First-principles data

| Formula | Symmetry | Method | Remark | Result |
|---|---|---|---|---|
| Na2TlAsSe4 | I-42m | HSE06 hybrid DFT | doubtful | reciprocal of the direction-averaged inverse hole effective mass 0.771 mₑ |
| ZrSn2S6 | R-3 | r2SCAN meta-GGA | - | reciprocal of the direction-averaged inverse hole effective mass 0.731 mₑ |
| Sr3Sc4O9 | R-3 | DFT (PBEsol) | - | reciprocal of the direction-averaged inverse hole effective mass 1.137 mₑ; arithmetic mean of the Voigt and Reuss shear moduli 66.37 GPa; polycrystalline Young's modulus (Hill) 171.5 GPa; single-crystal elastic constant C11 243.4 GPa; single-crystal elastic constant C12 101.5 GPa |
| Cs2Na2Mg4AsP3 | I4mm | DFT (PBEsol) | - | reciprocal of the direction-averaged inverse hole effective mass 0.640 mₑ; arithmetic mean of the Voigt and Reuss shear moduli 12.66 GPa; polycrystalline Young's modulus (Hill) 32.02 GPa; maximum zone-centre vibrational frequency of the computational cell 366.4 cm^-1; mixing energy relative to CsNaMg2P2 and CsNaMg2As2 in the P4mm structure -3.471 meV/atom; polycrystalline Poisson's ratio ν (Hill average) 0.265 |
| Sn6SiS8 | F-43m | rVV10 | doubtful | reciprocal of the direction-averaged inverse hole effective mass 0.947 mₑ |
| YCuOTe | P4/nmm | HISS | doubtful | reciprocal of the direction-averaged inverse hole effective mass 0.428 mₑ |
| Ga2AlB2P5 | Cm | DFT (PBEsol) | - | reciprocal of the direction-averaged inverse hole effective mass 0.376 mₑ; arithmetic mean of the Voigt and Reuss shear moduli 71.93 GPa; polycrystalline Young's modulus (Hill) 176.1 GPa; polycrystalline Poisson's ratio ν (Hill average) 0.224; empirical-model Hv 10.86 GPa |
| ScPdAs | F-43m | EV93 | - | reciprocal of the direction-averaged inverse hole effective mass 0.210 mₑ |